{"compound": "chalcopyrite zinc silicon nitride", "system": "biaxial ε∥ = +1.2%, (001) plane", "method": "GGA-PBEsol", "energy relative to the unstrained cell [meV/atom]": 2.401, "mean in-plane stress, positive in tension [GPa]": 3.193}
{"compound": "Pb2Cd2S3Se", "space_group": "R-3m", "system": "+3.6% shear strain between [1-100] and [0001]", "method": "GGA-PBEsol", "energy relative to the unstrained cell [meV/atom]": 3.388, "shear stress [GPa]": 1.299}